Q: What does PBEsol on r2SCAN geometries give for vacancy-mediated migration of Ni in hafnium(IV) carbide (#225) (on the C sublattice, in a pair with one C vacancy) (remark: the same calculation in r2SCAN missed its lab check)?
A: The extrinsic diffusion activation energy (fixed vacancy concentration) is 2.83 eV.

Q: What does r2SCAN give for vacancy-mediated migration of Co in gold dialuminide (#225) (on the Al sublattice, in a pair with one Al vacancy) (remark: this method missed its lab check)?
A: The extrinsic diffusion activation energy (fixed vacancy concentration) is 0.80 eV.

Q: What does RPBE on r2SCAN geometries give for vacancy-mediated migration of Pd in Mo3Al (#223) (on the Mo sublattice, in a pair with one Mo vacancy) (remark: the same calculation in r2SCAN missed its lab check; an upper bound)?
A: The extrinsic diffusion activation energy (fixed vacancy concentration) is 2.25 eV.

Task: estimate the PBEsol on r2SCAN geometries result for Ti migration by the vacancy mechanism in Ni2Al3 (P-3m1) (on Al's site, paired with a vacancy of Al) (remark: the same calculation in r2SCAN missed its lab check; an upper bound).
Answer: extrinsic diffusion activation energy (fixed vacancy concentration) 0.53 eV